First-principles data

crystal, symmetry, system, functional, volume per atom [Å³/atom]
tetragonal Ti2ZrHfO8, P-4m2, (110) plane strained biaxially by -1.6%, PBEsol, 12.5